## asymmetric 43.2° grain boundary (5 -8 4)/(-10 -2 1) (Σ35) in CsCl-type IrAl
DFT-r2SCAN results
radius of the largest sphere containing no nuclei: 2.15 Å